Within DFT (PBEsol), Mn3Ga (Pm) is found to have a d_min(Mn–first shell) of 2.397 Å and a longest Mn–X distance (X = first-shell neighbor) of 2.625 Å.

Within DFT (PBEsol), monoclinic TaMnGe4 (C2/m) is found to have a d_min(Mn–first shell) of 2.594 Å and a longest Mn–X distance (X = first-shell neighbor) of 2.836 Å.

Within DFT (PBEsol), monoclinic Mn5O8 (C2/m) (remark: doubtful: this method may have relaxed the cell to another structure than the given one) is found to have a d_min(Mn–first shell) of 1.860 Å and a longest Mn–X distance (X = first-shell neighbor) of 2.079 Å.

monoclinic MnRuP2 (P21/m) was studied in DFT (PBEsol), where its d_min(Mn–first shell) equals 2.249 Å and its longest Mn–X distance (X = first-shell neighbor) equals 2.372 Å.

monoclinic Mn2Ni4ZnGe (C2/m) was studied in DFT (PBEsol), where its d_min(Mn–first shell) equals 2.480 Å and its longest Mn–X distance (X = first-shell neighbor) equals 2.648 Å.

orthorhombic MnPd2Ni (Pmm2) (shear strain of +5.4% between the [100] and [010] directions) was studied in DFT (PBEsol) (remark: doubtful), where its d_min(Mn–first shell) equals 2.535 Å.

Within DFT (PBEsol), monoclinic MnCoSb4 (P2/m) is found to have a d_min(Mn–first shell) of 2.583 Å and a longest Mn–X distance (X = first-shell neighbor) of 2.607 Å.

Within DFT (PBE), monoclinic Mn3Ni3Sn2 (Pm) is found to have a d_min(Mn–first shell) of 2.470 Å and a longest Mn–X distance (X = first-shell neighbor) of 2.962 Å.

Within DFT (PBEsol), MnFe2Ni3 (P2/m) is found to have a d_min(Mn–first shell) of 2.463 Å and a longest Mn–X distance (X = first-shell neighbor) of 2.496 Å.